| formula | system | method | remark | result |
|---|---|---|---|---|
| Si-O bond-breaking step in wet etching of SiO2 (modeled by the SiF3-OSi(OH)3 cluster) by liquid water | 6 further explicit waters, in pure water, an alternative to the lowest path found, associative path | LC-ωPBE-D3(BJ)/SMD//B3LYP-D4 | this method missed its lab check; rough, as a constrained structure stands in for a saddle | Gibbs free energy of activation ΔG‡ at 25 °C for the greatest climb from the reactants or any previously reached minimum 35.5 kJ/mol |
| the aqueous cleavage of the Si-O bond of Si(OH)2-O in the ring Si(OH)2O(SiH2O) (a cluster model of strained SiO2) by HF2⁻ with NH4⁺ | 3 further explicit waters, etchant at 1 mol/L, its parts already together, associative path | ωB97M-V/C-PCM//B3LYP-D4 | this method missed its lab check | Gibbs free energy of activation ΔG‡ at 25 °C for the greatest climb from the reactants or any previously reached minimum 26.2 kJ/mol; base-10 logarithm of the per-bond Eyring rate in s⁻¹ at 25 °C and a pre-associated etchant concentration of 1 mol L⁻¹ 8.2 |
| aqueous cleavage of the Si-O bond of Si(OH)2-O in the ring Si(OH)2O(SiH2O)4 (a cluster model of SiO2) by HO2⁻ (keeping its O-O bond) | 3 further explicit waters, etchant at 1 mol/L, associative path | ωB97M-V/SMD//B3LYP-D4 | this method missed its lab check | Gibbs free energy of activation ΔG‡ at 25 °C for the greatest climb from the reactants or any previously reached minimum 55.0 kJ/mol; log10 of the Eyring rate constant per bond (s⁻¹) at 25 °C and 1 M etchant 3.2; log_10 of the second-order transition-state theory rate constant per bond in M⁻¹ s⁻¹ (25 °C, dilute limit) 6.8 |
| the aqueous cleavage of the Si-O bond of Si(OH)3-OGe(OH)3 (a cluster model of SiGe's oxide) by HF with HCl | 3 further explicit waters, etchant at 1 mol/L, its parts already together, associative path | ωB97M-V/SMD//B3LYP-D4 | this method missed its lab check | Gibbs free energy of activation ΔG‡ at 25 °C for the greatest climb from the reactants or any previously reached minimum 52.2 kJ/mol; base-10 logarithm of the per-bond Eyring rate in s⁻¹ at 25 °C and a pre-associated etchant concentration of 1 mol L⁻¹ 3.7 |
| GeH(GeH3)(OH)-GeH3 as a germanium cluster model, Ge-Ge bond oxidized by CH3CO3H(aq) with HF(aq) | 3 further explicit waters, etchant at 1 mol/L, its parts already together, multistep oxidation | LC-ωPBE-D3(BJ)/SMD//B3LYP-D4 | this method missed its lab check; B3LYP-D4 and ωB97M-V disagree, so the saddle may be misplaced; ωB97M-V's barriers for Ge and SiGe are far above those from measured etch rates | Gibbs free energy of activation ΔG‡ at 25 °C for the greatest climb from the reactants or any previously reached minimum 133.6 kJ/mol; base-10 logarithm of the per-bond Eyring rate in s⁻¹ at 25 °C and a pre-associated etchant concentration of 1 mol L⁻¹ -10.6 |
| Y–O bond cleavage in Y(OH)F(H2O)-OY(OH)2(H2O) (a cluster model of Y2O3) by HF in aqueous solution | 3 further explicit waters, etchant at 1 mol/L, a path on which the metal first binds the new group | r2SCAN-D4/SMD//B3LYP-D4 | this method missed its lab check; the metal has fewer neighbors than in many solids, so may react far more easily than its film; the metal may hold too few waters; ωB97M-V's barriers on metals are below measured ones; forms with a further bridge, which can be much lower, were left out | Gibbs free energy of activation ΔG‡ at 25 °C for the greatest climb from the reactants or any previously reached minimum 29.3 kJ/mol; log10 of the Eyring rate constant per bond (s⁻¹) at 25 °C and 1 M etchant 7.7 |
| HF2⁻-induced Ge-H bond rupture in the Ge(GeH3)3-H germanium cluster, with NH4⁺, in water | 3 further explicit waters, etchant at 1 mol/L, its parts already together, direct path with no adduct | ωB97M-V/SMD//B3LYP-D4 | this method missed its lab check; ωB97M-V's barriers for Ge and SiGe are far above those from measured etch rates | Gibbs free energy of activation ΔG‡ at 25 °C for the greatest climb from the reactants or any previously reached minimum 132.8 kJ/mol; base-10 logarithm of the per-bond Eyring rate in s⁻¹ at 25 °C and a pre-associated etchant concentration of 1 mol L⁻¹ -10.5 |
| Si–O bond breaking by H2O in the presence of assisting H3PO4 in aqueous solution for Si(CH2CH2CF3)(OH)2–OSiH3, a cluster model of a low-k film or silane monolayer | 3 further explicit waters, etchant at 1 mol/L, an alternative to the lowest path found, associative path | ωB97M-V/C-PCM//B3LYP-D4 | this method missed its lab check | Gibbs free energy of activation ΔG‡ at 25 °C for the greatest climb from the reactants or any previously reached minimum 110.1 kJ/mol |